Computed values

We ran r2SCAN+rVV10 on an unsupported (110) nanosheet of 3 cation layers taken from cubic rock-salt MgO (Fm-3m) (pristine surface) (remark: this method missed its lab check) and found that its change from the bulk in the spacing between cation layers 1 and 2 (counted from the surface, mean of both faces) is -6.6 %.

When H interstitial in amorphous In-Ga-Zn-O (In:Ga:Zn = 2:2:1) (q = -1, O–H group with O–In = 2.10, 2.22, 2.44 Å and H···O = 1.84 Å to the next O) is calculated with r²SCAN (remark: a learned potential made the glass; this method's wavenumbers just missed their lab check), the harmonic O-H stretch wavenumber is 3426 cm-1, the O-H bond length is 0.979 Å and the Bader charge of H is 0.61 e.

When interstitial B at the Σ5 (210)[001] symmetric tilt grain boundary in CsCl-type RuAl (one solute atom per 1.19 nm²) is calculated with GGA-PBEsol (remark: not checked against measurements), the Rice-Wang change in the work of separation per solute atom (negative if embrittling) (solute at its most stable site on either fracture surface) is -0.10 eV.

We ran transition-state theory on HSE06-D3(BJ)//r2SCAN+rVV10 on the reaction C6H5S* + H* → PhSH at a full inhibitor layer of benzenethiol (bound by PhSH + NH2* → C6H5S* + NH3; 3.4 per nm²) on NH₂/NH-terminated amorphous Si₃N₄ (4.3 NH₂/nm², 4.3 NH/nm²) (slab cell with a surface area of 1.16 nm²) (remark: r2SCAN+rVV10 missed its lab check on layers' densities and losses; its edge-sharing tetrahedra may be unusually reactive; one patch of a glass that a learned potential made; the slab has a lower form; with estimated vibrations) and found that its Arrhenius activation energy of desorption of the gaseous product (250 °C) is 0.86 eV and its log10 of the rate constant of desorption of the gaseous product in s⁻¹ (250 °C) is 8.6.

When the aqueous cleavage of the Si-N bond of Si(NH2)3-NHSiH3 (a cluster model of silicon nitride) by H2SO4 (3 further explicit waters, etchant at 1 mol/L, its parts already together, associative path) is calculated with PBE0-D3(BJ)/SMD//B3LYP-D4 (remark: this method missed its lab check), the Gibbs energy of the fourth transition state relative to the separated reactants (Si-O forms, 25 °C) is -71.5 kJ/mol, the Gibbs energy of the fourth intermediate relative to the separated reactants (adduct, 25 °C) is -125.4 kJ/mol, the Gibbs energy of the fifth intermediate relative to the separated reactants (adduct, 25 °C) is -79.9 kJ/mol, the Gibbs energy of the sixth intermediate relative to the separated reactants (adduct, 25 °C) is -89.7 kJ/mol, the Gibbs energy of the seventh transition state relative to the separated reactants (Si-N breaks, 25 °C) is -66.2 kJ/mol and the Gibbs energy of the product complex relative to the separated reactants (25 °C) is -114.4 kJ/mol.

We ran ωB97M-V//r2SCAN+rVV10 on the reaction La* + 3 Cl* + CH3COOH(g) → La vacancy + LaCl2(CH3COO)(g) + HCl(g) at a top La atom (originally bonded to 8 Cl) on LaCl3(10-10) (1.96 nm² cell) (remark: r2SCAN+rVV10 missed its lab check on which materials etch) and found that its overall reaction energy per atom removed is 5.09 eV.

We ran PBEsol on HSE06 geometries on the model's only Si atom bonded to two N, one H and one O in the amorphous Si3N4 in a stack of SiO₂ on the Si₃N₄ substrate (remark: atoms' shifts narrowly missed their lab check; one small model of the interface; the frozen core made Si's shifts 12% too large in test molecules) and found that its initial-state Si 2p binding-energy shift (relative to the mean line inside the amorphous Si3N4) is -0.30 eV.

We ran LDA on wurtzite AlN with Sc on 16.7% of the cation sites ((0001) film at -2% biaxial strain, one quasi-random Al40Sc8N48 cell, uniform polarization reversal through the layered hexagonal structure) (remark: the same calculation in r2SCAN+rVV10 missed its lab check; real films switch at far lower fields) and found that its intrinsic coercive field from the path's steepest slope (forward) is 37.7 MV/cm and its intrinsic coercive field from the path's steepest slope (backward) is 37.8 MV/cm.

When wz-GaN with a cation-site Er concentration of 50% (fully relaxed, one Ga₂₄Er₂₄N₄₈ SQS, lowest unconstrained polarization switching pathway found for 48 f.u.) is calculated with HSE06 on r2SCAN+rVV10 geometries (remark: not checked against measurements; the saddle is unconfirmed), the switching barrier is 44.7 meV per formula unit.

When the elementary step Ni(CH₂CHCH₂)₂* + * → Ni(CH₂CHCH₂)* + CH₂CHCH₂* on Si-terminated NiSi₂(111) is calculated with optB88-vdW//rev-vdW-DF2 (remark: the same calculation in rev-vdW-DF2 missed its lab check), the activation barrier from the adsorbed reactant is 0.15 eV and the energy of the transition state relative to the gas-phase reactant is -2.83 eV.

We ran scalar-relativistic ωB97M-V on an isolated pair of neutral B and Fe atoms (lowest electronic state found, relative to the separate atoms) (remark: not checked against measurements) and found that its interaction energy (0.8 Å apart) is 48.95 eV, its interaction energy (0.9 Å apart) is 26.98 eV, its interaction energy (1 Å apart) is 14.56 eV, its interaction energy (1.1 Å apart) is 7.451 eV, its interaction energy (1.2 Å apart) is 3.305 eV and its interaction energy (1.3 Å apart) is 0.922 eV.

When wurtzite Al0.75Sc0.25N with Be on 4.17% of the cation sites and O on 4.17% of the anion sites (stress-free, one quasi-random Al34Sc12Be2N46O2 cell, single domain) is calculated with r2SCAN+rVV10 (remark: not checked against measurements), the elastic constant C11 is 318 GPa, the elastic constant C12 is 143 GPa, the elastic constant C13 is 127 GPa, the elastic constant C33 is 241 GPa and the elastic constant C44 is 105 GPa.

We ran PBE0-D3(BJ)/SMD//B3LYP-D4 on the aqueous cleavage of the Si-Si bond of SiF-Si at a corner of a ten-atom cage cut from silicon and capped with H, as on a (111) face (a cluster model of silicon) by OH⁻ (3 further explicit waters, etchant at 1 mol/L, associative path) (remark: this method missed its lab check) and found that its Gibbs energy of the reactant complex relative to the separated reactants (25 °C) is 32.7 kJ/mol, its Gibbs energy of the first transition state relative to the separated reactants (Si-O forms, 25 °C) is 51.9 kJ/mol, its Gibbs energy of the first intermediate relative to the separated reactants (adduct, 25 °C) is -10.3 kJ/mol, its Gibbs energy of the second intermediate relative to the separated reactants (with the bond broken and a new group on the center, 25 °C) is 7.1 kJ/mol, its Gibbs energy of the third transition state relative to the separated reactants (H transfer, 25 °C) is 17.3 kJ/mol and its Gibbs energy of the product complex relative to the separated reactants (25 °C) is -66.2 kJ/mol.

When HCl adsorbed on bare Si(100), with buckled dimers (p(2×2)) (coverage 0.85 per nm², intact) is calculated with r2SCAN+rVV10 (remark: at best metastable, as a reacted form is lower in r2SCAN+rVV10), the net Bader charge on the adsorbate is -0.01 e and the vacuum level shift on adsorption is -0.11 eV.

We ran B2GP-PLYP-D3(BJ)//ωB97X-D3(BJ) on the gas-phase dissociative ionization e⁻ + SbH2(tBu) → SbH2 + tBu⁺ + 2 e⁻ (remark: not checked against measurements) and found that its thermochemical threshold energy at 0 K is 8.76 eV.

When the reaction Ru(EtCp)2 → C14H17Ru* + H* (by C-H scission, and then H2O leaves to the gas; Ru(EtCp)2 = bis(ethylcyclopentadienyl)ruthenium) at a full inhibitor layer of acetylacetone (enol) (bound by Hacac + OH* → C5H7O2* + H2O; 2.8 per nm²) on wurtzite-structure (B4) CoO(0001) with 5.7 bridging OH per nm², standing in for the native oxide of cobalt (slab cell with a surface area of 1.40 nm²) is calculated with optB88-vdW//r2SCAN+rVV10 (remark: not checked against measurements; from a constrained structure, not a true saddle; other bonds change too; the highest top is that of the by-product's leaving; the true top may be higher; this method nearly closes the oxide's gap), the transition-state energy (relative to the separated reactants) is 2.13 eV, the activation barrier (from the adsorbed state) is 3.14 eV and the energy of an earlier top, at which the bonds change (relative to the separated reactants) is 1.45 eV.

When an In atom (bonded to 5 O at 2.06 to 2.30 Å) in amorphous In-Ga-Zn oxide (In:Ga:Zn = 5:1:3) (defect-free, quenched sample 1) is calculated with LAK on r2SCAN geometries (remark: such values missed their lab check, which had only other elements; a learned potential made the glass), the quadrupole coupling C_Q of ¹¹⁵In is -228 MHz.

When an ordered monolayer of the amine C6H7N (R-NH2 → RNH2*, R = phenyl) on pristine Ru(0001) (Γ = 3.17 molecules nm⁻², 1/cell) is calculated with rev-vdW-DF2 (remark: this kind of calculation missed its lab check; such tilts were far too large), the tilt of the tails from the surface normal is 46 degrees.

When a Zn atom (bonded to 4 O; 2.70 Å from the defect) at an O vacancy holding one H (charge -1; as H on metal; the missing O was bonded to 1 In, 2 Ga and 1 Zn; nearest metals Ga at 1.3 Å, In at 1.7 Å, Zn at 2.7 Å, Ga at 3.1 Å and Zn at 3.3 Å) in a-InGaZnO (In:Ga:Zn = 2:1:3) is calculated with r²SCAN (remark: such values missed their lab check; a learned potential made the glass; metals trap two of the electrons, and in HSE06 such forms are almost never as stable as charge +1), the quadrupole coupling C_Q of ⁶⁷Zn is 29.5 MHz and the field-gradient asymmetry η is 0.63.

When Si–Si backbond rupture by F⁻ in an aqueous medium at a Si(100) site modeled as SiH₂-Si on an edge of a Si10 cage with H termination (adduct-free direct pathway, 1 M etchant, 3 added explicit waters) is calculated with ωB97M-V/C-PCM//B3LYP-D4 (remark: this method missed its lab check), the Gibbs energy barrier at 25 °C (largest rise from the reactants or any minimum reached first) is 88.7 kJ/mol and the log10 of the Eyring rate per bond in s⁻¹ (25 °C, 1 mol/L of etchant) is -2.8.

When 2H-WSe₂ (P63/mmc) with 6.25% of the Se atoms replaced by P (2.0×10²¹ cm⁻³) (layered bulk crystal, periodic neutral dopants, pristine r2SCAN+rVV10 cell, no SOC) is calculated with LAK on r2SCAN+rVV10 geometries (remark: the same calculation in HSE06 missed its lab check; the sampled k-points may miss some valleys), the optical effective mass (undoped host with as many holes in jellium) is 0.886 m_e and the unscreened plasma energy (undoped host with as many holes in jellium) is 1.77 eV.

When gaseous [MgBr2]2 (name: magnesium dibromide dimer) is calculated with binary-encounter-Bethe (BEB) theory on Hartree-Fock orbitals with an ωB97M-V threshold (remark: not checked against measurements), the total electron-impact ionization cross section at 100 eV is 18.5 Å², the total electron-impact ionization cross section at 200 eV is 13.6 Å², the total electron-impact ionization cross section at 500 eV is 7.52 Å² and the total electron-impact ionization cross section at 1000 eV is 4.44 Å².

When the reaction HCN* → CN* + H* on Si-terminated tetragonal MoSi2(112) is calculated with RPBE//rev-vdW-DF2, the energy of the transition state relative to the gas-phase reactant is 0.35 eV.

We ran scalar-relativistic LDA on an isolated pair of neutral Si and P atoms (lowest electronic state found, relative to the separate atoms) (remark: not checked against measurements) and found that its interaction energy (1.5 Å apart) is 1.509 eV, its interaction energy (1.6 Å apart) is -1.453 eV and its interaction energy (1.8 Å apart) is -4.221 eV.

When an O atom (bonded to 3 Al at 1.76 to 1.85 Å; 6.7 Å into the amorphous Al2O3 from the interface) in a stack of Al2O3 on Si(001) is calculated with PBEsol ΔSCF on HSE06 geometries (remark: atoms' shifts narrowly missed their lab check; one small model of the interface), the core-level O 1s binding-energy shift (relative to the mean line inside the amorphous Al2O3) is 0.14 eV, the initial-state part of the O 1s shift (relative to the mean line inside the amorphous Al2O3) is -0.01 eV and the final-state (screening) part of the O 1s shift (relative to the mean line inside the amorphous Al2O3) is 0.15 eV.

We ran r2SCAN with semicore states on an In atom (bonded to 6 O at 2.14 to 2.30 Å) in non-crystalline InGaZnO₄ formed by cooling at 270 kelvin per picosecond (sample 7, generated by quenching, no defect introduced) (remark: such values missed their lab check, which had only other elements; a learned potential made the glass) and found that its quadrupole coupling C_Q of ¹¹⁵In is -157 MHz.

When gaseous GaCl2 (name: gallium dichloride) is calculated with B2GP-PLYP-D3(BJ)//ωB97X-D3(BJ) (remark: not checked against measurements), the vertical ionization energy is 9.28 eV, the adiabatic ionization energy is 8.11 eV, the vertical electron affinity is 2.37 eV, the adiabatic electron affinity is 3.03 eV and the anion vertical detachment energy is 3.60 eV.

We ran ωB97X-D3(BJ) on gaseous Zr(SiCl3)Cl3 (name: trichloro(trichlorosilyl)zirconium) and found that its Hirshfeld charge on the Zr atom is 0.56 e, its Hirshfeld charge on the trichlorosilyl ligand is -0.14 e and its Hirshfeld charge on each lone Cl on the central Zr is -0.14 e.

We ran harmonic transition-state theory on optB88-vdW//rev-vdW-DF2 on TiCl₄(ads) → TiCl₃(ads) + Cl(ads) on Al-terminated Al₃Ti(110) (remark: the same calculation in rev-vdW-DF2 missed its lab check on barriers) and found that its log10 of the forward rate constant in s⁻¹ (200 °C) is 7.7, its log10 of the forward rate constant in s⁻¹ (300 °C) is 8.7, its log10 of the forward rate constant in s⁻¹ (400 °C) is 9.4, its log10 of the backward rate constant in s⁻¹ (300 °C, per site at unit coverages) is 11.2 and its log10 of the reaction probability per collision from the gas (300 °C) is 0.0.

When the hafnium–tungsten neutral-atom pair in isolation (lowest-energy state found, μ > 0 for W(δ+) polarity) is calculated with scalar-relativistic r2SCAN, the dipole moment (0.9 Å apart) is 0.21 D, the dipole moment (1 Å apart) is 0.29 D, the dipole moment (1.1 Å apart) is 0.26 D, the dipole moment (1.2 Å apart) is 0.10 D, the dipole moment (1.3 Å apart) is -0.14 D and the dipole moment (1.4 Å apart) is -0.44 D.

When interstitial O near the interface of amorphous SiO2 on amorphous InGaZnO4 (3.0 Å into the amorphous InGaZnO4 from interface 2, bonded to 1 In + 1 O at charge +1, bonded to 3 In at charge -2) is calculated with HSE (remark: one site in one model; includes a wider rearrangement of the stack; not converged with the cell's size; its depth differs with its charge; this method missed its lab check), the effective correlation energy U (charge -1) is -1.63 eV.

When the reaction N2O* → NO* + N* on Ir(111) is calculated with rev-vdW-DF2 (remark: this method missed its lab check), the activation barrier from the adsorbed reactant is 0.31 eV and the energy of the transition state relative to the gas-phase reactant is -0.25 eV.